PET-OMat-S+D3(BJ) (machine-learned potential) gives a sheet of GaSBr (Pmmn) (1 layer) a formation energy from the elements of -0.78 eV atom⁻¹.
PBE+D3(BJ) gives a two-dimensional structure of ZrSeTe (P-3m1, trigonal) (1L nanosheet) a formation energy from the elements of -0.99 eV atom⁻¹.
DFT (PBE) gives PbSi2Ge3 (Cm, monoclinic) a formation energy from the elements of 0.18 eV atom⁻¹.
DFT-LDA gives AlIn3Sb3N (R3m, rhombohedral) a formation energy from the elements of -0.01 eV atom⁻¹.
r2SCAN meta-GGA gives K2PdBr4 (P4/mmm, tetragonal) a formation energy from the elements of -1.45 eV atom⁻¹. In the lab, it shows a formation enthalpy of -938.1 kJ/mol (298 K).
DFT (PBEsol) gives ordered PbZr0.5Ti0.5O3 (I4mm, tetragonal) a formation energy from the elements of -2.45 eV atom⁻¹.
DFT (PBEsol) gives Ga2AlInO6 (R3) a formation energy from the elements of -2.12 eV atom⁻¹.
revPBE+D3 gives ordered BeCd0.5Zn0.5Te2 (Cm, monoclinic) a formation energy from the elements of -0.21 eV atom⁻¹.